{"compound": "amorphous Si3N4 film surface with NH2 and NH site densities of 4.3 and 4.3 nm⁻², respectively", "system": "tricarbonyl(trimethylenemethane)ruthenium adsorbed on a full inhibitor layer of acetylacetone (enol) (bound by Hacac + NH2* → C5H7O2* + NH3; 3.4 per nm²), less one molecule per cell,, cell footprint 1.16 nm²", "method": "r2SCAN+rVV10", "remark": "one patch of a glass that a learned potential made; the slab has a lower form", "shortest distance from the molecule's O to the surface's H [Å]": 2.37, "height of the precursor's Ru above the undisturbed layer's top heavy atom [Å]": 0.5, "net Bader charge of the adsorbed molecule [e]": -0.03}
{"compound": "α-Al2O3", "system": "vacancy on the Al sublattice (V_Al), ground-state configuration in each charge state", "method": "HSE06", "remark": "the supercell may bias an open shell's anisotropy; not checked against measurements", "slope of the formation energy with tensile biaxial strain in the (001) plane (charge -2, Fermi level at the valence band top) [meV/%]": -232, "slope of the formation energy with tensile strain under uniaxial stress along [100] (charge -2, Fermi level at the valence band top, minimum over orientations) [meV/%]": -95, "slope of the formation energy with tensile strain under uniaxial stress along [100] (charge -2, Fermi level at the valence band top, maximum over orientations) [meV/%]": -68}
{"compound": "SrSnO3 crystallized in a perovskite lattice", "system": "(001) thin film at a biaxial misfit strain of 0%, Pnma symmetry, a ≤ b in pseudocubic notation", "method": "PBEsol on r2SCAN+rVV10 geometries", "remark": "this method missed its lab check", "optical permittivity along a": 4.44, "optical permittivity along b": 4.43, "optical permittivity along c": 4.44}
{"compound": "Ru", "space_group": "#194", "system": "four-layer ABC-stacked (cubic) inclusion on (0001), both interfaces combined", "method": "LDA on r2SCAN geometries", "remark": "not checked against measurements", "fault energy [mJ/m²]": 1361}
{"compound": "dissociative ionization of gaseous Si(SiCl3)Cl by electron impact to give rearranged Si(SiCl3)⁺, neutral Cl and 2 outgoing electrons", "method": "r2SCAN-D4//ωB97X-D3(BJ)", "remark": "not checked against measurements", "thermochemical threshold energy at 0 K [eV]": 11.60}
{"compound": "Hf0.5Zr0.5O2 (Pca2₁)", "system": "Hf16Zr16O64 SQS (one configuration), (111) film strained biaxially by +3%, collective polarization reversal with role reversal of polar and spacer layers", "method": "LDA", "remark": "the same calculation in r2SCAN+rVV10 missed its lab check; another path to the same state is lower; real films switch at far lower fields", "intrinsic coercive field from the path's steepest slope (forward) [MV/cm]": 17.4, "intrinsic coercive field from the path's steepest slope (backward) [MV/cm]": 17.2}
{"compound": "fourth transition state in the aqueous cleavage of the Si-O bond of Si(OSiH3)3-OH (a cluster model of SiO2) by HF with HCl", "system": "3 further explicit waters, etchant at 1 mol/L, its parts already together, associative path; at this point: H transfer", "method": "B3LYP-D4/C-PCM", "Si-O distance (bond to the leaving group) [Å]": 1.718, "magnitude of the imaginary frequency [cm-1]": 444}
{"compound": "the gas-phase dissociative ionization e⁻ + RuF(CO)2 → Ru(CO)2 + F⁺ + 2 e⁻", "method": "PBE0-D3(BJ)//ωB97X-D3(BJ)", "remark": "not checked against measurements", "thermochemical threshold energy at 0 K [eV]": 22.21}
{"compound": "gaseous GeH2(OH)", "system": "name: dihydrido(hydroxo)germanium", "method": "binary-encounter-Bethe (BEB) theory on Hartree-Fock orbitals with an ωB97M-V threshold", "remark": "not checked against measurements", "total electron-impact ionization cross section at 70 eV [Å²]": 5.87, "total electron-impact ionization cross section at 100 eV [Å²]": 5.66, "total electron-impact ionization cross section at 200 eV [Å²]": 4.45, "total electron-impact ionization cross section at 500 eV [Å²]": 2.59, "total electron-impact ionization cross section at 1000 eV [Å²]": 1.57}
{"compound": "the reaction WH2(Cp)* → WH(Cp)* + H* on W(110)", "method": "RPBE//rev-vdW-DF2", "remark": "this method puts whole depositions too far uphill", "reaction energy (each species adsorbed separately) [eV]": -0.09}
{"compound": "adsorbate-free CoSi2(111) cut to expose an intact Si-Co-Si sandwich layer", "system": "surface Co atom (bonded to 7 Si, and to Al of the adsorbate; 0.6 Å below the adsorbate-free surface's top heavy atom) beside intact adsorbed AlMe2Cl, areal coverage of 0.91 per square nanometer", "method": "r2SCAN ΔSCF on r2SCAN+rVV10 geometries", "remark": "its lab check passed, but had no case like this; at best metastable, as a reacted form is lower", "core-level Co 2p3/2 binding-energy shift (relative to the substrate's own line) [eV]": 0.01, "initial-state part of the Co 2p3/2 shift (relative to the substrate's own line) [eV]": 0.08, "final-state (screening) part of the Co 2p3/2 shift (relative to the substrate's own line) [eV]": -0.07}
{"compound": "2H-AlN", "system": "Cl replacing N (Cl_N), charge +1, spin 1/2, about Cs symmetry, nucleus: Al with 4 N at 1.85 to 1.92 Å, 4.84 Å from the atom with the most spin", "method": "HSE06", "remark": "the isotropic part lacks core polarization", "isotropic ²⁷Al hyperfine coupling a [MHz]": 22.6, "axial ²⁷Al hyperfine coupling b (A∥ = a + 2b) [MHz]": 1.19}
{"compound": "splitting of Ga(GeH3)Cl2⁺ in vacuum into neutral GaCl2 and the GeH3 cation", "method": "ωB97M-V//ωB97X-D3(BJ)", "remark": "not checked against measurements", "dissociation energy at 0 K [eV]": 1.09}
{"compound": "OH⁻ + B DEA channel of gaseous B(OH)", "method": "r2SCAN-D4//ωB97X-D3(BJ)", "remark": "not checked against measurements", "thermochemical threshold energy at 0 K [eV]": 5.02}
{"compound": "amorphous 1:1:4 indium-gallium-zinc oxide", "system": "Ga atom (bonded to 4 O; 3.26 Å from the defect) at interstitial H (charge -1; as a hydroxyl; nearest metals Zn at 2.4 Å, Zn at 2.5 Å, Ga at 2.5 Å, Ga at 2.8 Å and In at 3.2 Å)", "method": "r2SCAN", "remark": "such values missed their lab check; a learned potential made the glass; it may ionize in a larger cell; metals trap two of the electrons, and in HSE06 such forms are almost never as stable as charge +1; includes a lasting rearrangement of the glass", "quadrupole coupling C_Q of ⁷¹Ga [MHz]": -9.5, "field-gradient asymmetry η": 0.24}
{"compound": "R-stacked bilayer WSe2 sliding from the AbA BcB to the AbA CaC configuration", "system": "ε_xx = ε_yy = +1%, atomic planes listed from the bottom, A/B/C for anions and a/b/c for cations", "method": "optB86b-vdW", "remark": "the same calculation in r2SCAN+rVV10 missed its lab check; sensitive to the choice of valence shells", "width of a shear domain wall (Frenkel-Kontorova model) [nm]": 3.99}
{"compound": "TiCl4 on p(2×2)-O/Ir(111), 0.25 ML O in fcc hollows", "system": "molecular adsorption, coverage 0.98 nm⁻²", "method": "r2SCAN+rVV10", "shortest bond from adsorbate Cl to surface Ir [Å]": 2.40, "shortest bond from adsorbate Ti to surface O [Å]": 1.97, "largest change in Ti-Cl bond length on adsorption [Å]": 0.293}
{"compound": "Pca2₁ HfO2 with 3.12% Sr on cation sites, compensated by vacancies on 1.56% of O sites", "system": "Hf31SrO63 SQS (one configuration), (111) film, in-plane strain -2% biaxial, single domain, long axis labelled 1, polarization axis labelled 3 with its sense taken from the fluorite parent", "method": "r2SCAN+rVV10", "remark": "not checked against measurements", "piezoelectric constant e33 [C/m²]": -1.85, "piezoelectric constant e31 [C/m²]": -1.20, "piezoelectric constant e32 [C/m²]": -1.70, "piezoelectric constant e15 [C/m²]": -0.14, "piezoelectric constant e24 [C/m²]": 0.60}
{"compound": "the Al adatom on Al/Lu-terminated C15 Al2Lu(110)", "system": "ideal cut, lowest-energy termination", "method": "RPBE", "remark": "the same calculation in r2SCAN missed its lab check on pure metals' adatoms; a lower path may exist; this ideal face wouldn't be stable in equilibrium", "migration barrier (across [-110]) [eV]": 1.80}
{"compound": "rutile GeO2", "space_group": "#136", "system": "N replacing O (N_O), charge +2, spin 1/2, about C1 symmetry, nucleus: N with 1 O at 1.41 Å and 2 Ge at 1.86 to 2.04 Å, part of the defect and with the most spin", "method": "PBEsol on HSE06 geometries", "remark": "this charge is never the stable one", "isotropic ¹⁴N hyperfine coupling a [MHz]": 29.5, "axial ¹⁴N hyperfine coupling b (A∥ = a + 2b) [MHz]": 36.2, "quadrupole coupling eQVzz/h of ¹⁴N [MHz]": -4.34, "net spin on the atom (in its Voronoi cell) [electrons]": 0.674}
{"compound": "cation-anion co-doped m-ZrO2 (P21/c), Ta on 3.12% of cation sites, N on 1.56% of anion sites", "system": "stress-free, Zr31TaO63N SQS supercell, one configuration", "method": "HSE06 on r2SCAN+rVV10 geometries", "remark": "not checked against measurements", "computed band gap (counting any defect levels) [eV]": 4.79}
{"compound": "the aqueous cleavage of the Si-N bond of Si(OSiH3)3-NHSiH3 (a cluster model of silicon oxynitride) by OH⁻", "system": "3 further explicit waters, etchant at 1 mol/L, associative path", "method": "r2SCAN-D4/SMD//B3LYP-D4", "remark": "this method missed its lab check; ωB97M-V's Si-N barriers are far below those from measured etch rates", "Gibbs energy barrier at 25 °C (largest rise from the reactants or any minimum reached first) [kJ/mol]": 38.0, "log10 of the Eyring rate per bond in s⁻¹ (25 °C, 1 mol/L of etchant)": 6.1}
{"compound": "Ni3Al", "space_group": "Pm-3m", "system": "C trapped at a vacancy of Ni, C next to 5 Ni, including the vacancy's formation, C taken from CH4 with release of H2, removed Ni referred to the pure element", "method": "RPBE on rescaled r2SCAN geometries", "remark": "not checked against measurements; run without spin, though r2SCAN would give the crystal moments", "solution energy (without zero-point energy) [eV]": 2.50, "solution energy (with zero-point energy from r2SCAN) [eV]": 1.97}
{"compound": "an isolated pair of neutral Kr atoms", "system": "lowest electronic state found, relative to the separate atoms", "method": "scalar-relativistic MP2", "remark": "the same calculation in r2SCAN missed its lab check on noble gases' repulsion below 80 eV", "interaction energy (3.25 Å apart) [eV]": 0.098, "interaction energy (3.5 Å apart) [eV]": 0.021, "interaction energy (3.75 Å apart) [eV]": -0.007}